Simulation summary

According to HISS, an O vacancy with added H and OH near the interface of SiO2 on Si(001) (model 3) (1.8 Å into the amorphous SiO2 from interface 1) (remark: one site in one model; a lower structure may be missing; its depth differs with its charge; not checked against measurements) has a binding energy (positive if bound) relative to a free H atom and a free OH radical (charge 0 before and after) of 6.97 eV, a binding energy (positive if bound) relative to a free H atom and a free OH radical (Fermi level at the VBM of Si) of 6.97 eV, a binding energy (positive if bound) relative to a free H atom and a free OH radical (Fermi level at mid-gap of Si) of 6.97 eV and a binding energy (positive if bound) relative to a free H atom and a free OH radical (Fermi level at the CBM of Si) of 6.97 eV.